Computed values

| compound | space group | system | method | remark | result |
|---|---|---|---|---|---|
| TaTiSi4 | F222 | - | rSCAN | - | density of states N(E) averaged over approximately EF ± 0.4 eV 0.268 states/eV per atom |
| VTi3O8 | C222 | - | DFT-r2SCAN | doubtful | density of states N(E) averaged over approximately EF ± 0.4 eV 0.181 states/eV per atom; spin polarization ratio near the Fermi energy 95.78 % |
| Mn2SbBi | P-6m2 | - | DFT-PBEsol | - | density of states N(E) averaged over approximately EF ± 0.4 eV 0.562 states/eV per atom; spin polarization ratio near the Fermi energy -9.66 %; maximum site-projected spin moment 3.611 Bohr magnetons |
| WCrAl10 | P312 | - | rev-vdW-DF2 | - | density of states N(E) averaged over approximately EF ± 0.4 eV 0.253 states/eV per atom |
| TaSi3C4 | P3m1 | point defect Sc_Ta, 1 in 4 | DFT-PBE | - | density of states N(E) averaged over approximately EF ± 0.4 eV 0.179 states/eV per atom |
| Cu4SbAs | P4mm | neutral point defect V_Sb, 24-atom cell | PW91 | - | density of states N(E) averaged over approximately EF ± 0.4 eV 0.343 states/eV per atom |
| NbTa4N5 | P-6m2 | point defect C_N (site 2 of 3), 5% C | r²SCAN+SOC | doubtful | density of states N(E) averaged over approximately EF ± 0.4 eV 0.117 states/eV per atom |
| Li2GaPTe | P4/mmm | Sn substituting for P, 1 in 5 | LAK | doubtful | density of states N(E) averaged over approximately EF ± 0.4 eV 0.212 states/eV per atom |
| Mo3Zr3Si2 | R32 | point defect Zn_Si, under -2% of biaxial strain in the (0001) plane ({111} on the underlying cubic axes), 25% Zn | DFT-PBE | - | density of states N(E) averaged over approximately EF ± 0.4 eV 0.968 states/eV per atom |
| ZnAlGa2 | Cm | - | DFT-PBE | - | density of states N(E) averaged over approximately EF ± 0.4 eV 0.259 states/eV per atom; E_mix (ref. GaAl and GaZn, both Aem2) 0.358 meV/atom |
| PtNi3Ge2Si2 | Amm2 | Sb substituting for Ge (6-fold site), 25% Sb | DFT-PBEsol | - | density of states N(E) averaged over approximately EF ± 0.4 eV 0.387 states/eV per atom |
| Nb5HfN6 | P-6m2 | - | WC | - | density of states N(E) averaged over approximately EF ± 0.4 eV 0.242 states/eV per atom |
| Ga3PSb2 | P3m1 | neutral Ga interstitial, 24-atom cell | DFT-PBE | - | density of states N(E) averaged over approximately EF ± 0.4 eV 0.132 states/eV per atom |
| Li4MoFe3P4 | Amm2 | - | DFT-PBEsol | - | density of states N(E) averaged over approximately EF ± 0.4 eV 0.528 states/eV per atom; spin polarization ratio near the Fermi energy -31.42 %; maximum site-projected spin moment 1.377 Bohr magnetons |
| PdPtGeSi | Pmc2_1 | neutral point defect V_Pd, 32-atom cell | DFT-r2SCAN | - | density of states N(E) averaged over approximately EF ± 0.4 eV 0.261 states/eV per atom |
| CrMo2TaN4 | P-6m2 | - | AM05 | - | density of states N(E) averaged over approximately EF ± 0.4 eV 0.462 states/eV per atom |